a-InGaZnO4 (cooling rate 3 K/ps), O atom (bonded to 1 Ga and 3 Zn at 1.85 to 2.12 Å), pristine structure from quench run 7 / r²SCAN (remark: such values missed their lab check; a learned potential made the glass) / quadrupole coupling C_Q of ¹⁷O 1.46 MHz / field-gradient asymmetry η 0.64